Simulation summary

With r2SCAN+rVV10, we obtain for an antiparallel bilayer of MoSi2N4 in AbBcBbA CbBaBbC stacking (sites lettered from the bottom, anions in capitals) (remark: not checked against measurements) a valence band edge E_v at the zone centre relative to the vacuum above the top surface of -5.432 eV, a share of the VBM partial charge density in layer 1 from the bottom of 50 %, a share of the VBM partial charge density in layer 2 from the bottom of 50 %, a K-point conduction-band minimum (CBM) measured from the upper-surface vacuum level of -3.559 eV, a fraction of the CBM probability density in layer 1 from the bottom of 50 % and a fraction of the CBM probability density in layer 2 from the bottom of 50 %. With DFT (LDA), we obtain for a MoSSe/WSe2 heterobilayer with AbA CaC stacking (MoSSe on top, Se-Mo-S from bottom to top) (stacking sequence read from the bottom up, capital letters denote anions, lattice-matched by strain) (remark: not checked against measurements) a vacuum-aligned VBM (upper-side vacuum) of -5.983 eV and an E_C − E_vac,top of -4.713 eV. Calculations on a WS2 monolayer on a polar CuInP2S6 monolayer (2×2 WS2 overlayer on the face opposite Cu of a 1×1 polar layer strained to match it, polarization directed away from the overlayer) with rev-vdW-DF2 with spin-orbit coupling (remark: not checked against measurements) yield a valence band maximum relative to the vacuum above (at K in the supercell's folded zone) of -5.733 eV, a share of the VBM partial charge density in layer 1 from the bottom of 0.00 %, a share of the VBM partial charge density in layer 2 from the bottom of 100 %, a conduction-band minimum (CBM) at Γ in the folded zone, measured from the upper vacuum level of -5.290 eV, a fraction of the CBM probability density in layer 1 from the bottom of 94 % and a fraction of the CBM probability density in layer 2 from the bottom of 6 %. Calculations on a 5-layer stack of WSe2 in AbA CaC BcB CbC BaB stacking (sites lettered from the bottom, anions in capitals) with r2SCAN+rVV10 (remark: not checked against measurements) yield a valence band edge E_v at the zone centre relative to the vacuum above the top surface of -5.088 eV, a share of the VBM partial charge density in layer 1 from the bottom of 13 %, a share of the VBM partial charge density in layer 2 from the bottom of 38 %, a share of the VBM partial charge density in layer 3 from the bottom of 31 %, a share of the VBM partial charge density in layer 4 from the bottom of 15 % and a share of the VBM partial charge density in layer 5 from the bottom of 3 %. Calculations on a 5-layer stack of MoSe2 in AbA BcB AbA BcB AbA stacking (sites lettered from the bottom, anions in capitals) with DFT (LDA) (remark: not checked against measurements) yield a vacuum-aligned VBM (upper-side vacuum) of -5.138 eV and an E_C − E_vac,top of -4.315 eV. With HSE06 on r2SCAN+rVV10 geometries, we obtain for antiparallel bilayer HfSe2 with AbC AcB stacking (under a normal load of 2 GPa, stacking sequence read from the bottom, uppercase = anion) (remark: not checked against measurements) a valence band edge E_v at the zone centre relative to the vacuum above the top surface of -6.026 eV, a share of the VBM partial charge density in layer 1 from the bottom of 70 %, a share of the VBM partial charge density in layer 2 from the bottom of 30 %, a CBM energy at the M point referenced to the top-surface vacuum level of -4.811 eV, a fraction of the CBM probability density in layer 1 from the bottom of 20 % and a fraction of the CBM probability density in layer 2 from the bottom of 80 %. Calculations on a 5-layer stack of H-MoTe2 in AbA BcB CaC AbA BcB stacking (stacking notation starts at the bottom, capitals mark anions) with DFT (LDA) (remark: not checked against measurements) yield a vacuum-aligned VBM (upper-side vacuum) of -5.074 eV and an E_C − E_vac,top of -4.393 eV. With optB86b-vdW, we obtain for a WSe2/MoSe2/WSe2 van der Waals heterostructure with the stacking sequence AbA/BcB/AbA (stacking sequence read from the bottom up, capital letters denote anions, lattice-matched by strain) (remark: not checked against measurements) a vacuum-aligned VBM (upper-side vacuum) of -5.128 eV and an E_C − E_vac,top of -3.998 eV. Calculations on 4L-MoS2 with an AbA–BcB–CaC–AbA stacking sequence (stacking notation starts at the bottom, capitals mark anions) with rev-vdW-DF2 with spin-orbit coupling (remark: not checked against measurements) yield a valence band edge E_v at the zone centre relative to the vacuum above the top surface of -5.623 eV, a share of the VBM partial charge density in layer 1 from the bottom of 4 %, a share of the VBM partial charge density in layer 2 from the bottom of 26 %, a share of the VBM partial charge density in layer 3 from the bottom of 50 %, a share of the VBM partial charge density in layer 4 from the bottom of 20 % and a conduction-band minimum (CBM) located 0.53 of the way from Γ to K, measured from the upper-surface vacuum level of -4.686 eV. With r2SCAN+rVV10, we obtain for a one-monolayer-thick SnS nanosheet adopting the SnS structure type (initialized with a polar distortion and relaxed) (remark: not checked against measurements) a valence band edge E_v at the zone centre relative to the vacuum above the top surface of -4.932 eV and a conduction-band minimum (CBM) located 0.80 of the way from Γ to Y, measured from the upper-surface vacuum level of -3.070 eV. Calculations on a 0°-aligned WS2/WS2 bilayer (bottom layer AbA, top layer BcB) (ε_xx = ε_yy = -4%, atomic planes listed from the bottom, A/B/C for anions and a/b/c for cations) with HSE06 on r2SCAN+rVV10 geometries (remark: not checked against measurements) yield an E_v(K) vs. top-surface vacuum level of -5.974 eV, a share of the VBM partial charge density in layer 1 from the bottom of 0.00 %, a share of the VBM partial charge density in layer 2 from the bottom of 100 %, a conduction-band minimum (CBM) located 0.51 of the way from Γ to K, measured from the upper-surface vacuum level of -3.802 eV, a fraction of the CBM probability density in layer 1 from the bottom of 55 % and a fraction of the CBM probability density in layer 2 from the bottom of 45 %. With HSE06 on r2SCAN+rVV10 geometries, we obtain for a parallel bilayer of BN in Ab Bc stacking (sites lettered from the bottom, anions in capitals) (remark: not checked against measurements) an E_v(K) vs. top-surface vacuum level of -6.512 eV, a share of the VBM partial charge density in layer 1 from the bottom of 100 % and a share of the VBM partial charge density in layer 2 from the bottom of 0.00 %.